| crystal | case | theory | remark | result |
|---|---|---|---|---|
| (101) surface of α-cristobalite SiO<sub>2</sub> with 4.9 Q³ silanols/nm² | band of the Y-O stretch of OH bonded to Y (one mode per cell) at the reacting site before the step Y-O-H* + HfCl4 → Y-O-HfCl3* + HCl (earlier: YCp3 binds at O-H and loses Cp as CpH, then H2O replaces the grafted group's Cp with OH, releasing CpH (twice)), 1.6 nm² per periodic cell | rev-vdW-DF2 | one OH had gained or lost an atom beforehand, which the equation doesn't show | mean length of the stretching bonds 2.035 Å |
| Os/Cu(111) (single adatom) | - | DFT (PBEsol) | the same calculation in r2SCAN+rVV10 missed its lab check on metal adatoms | adsorption energy from the free atom (negative if bound) -4.324 eV |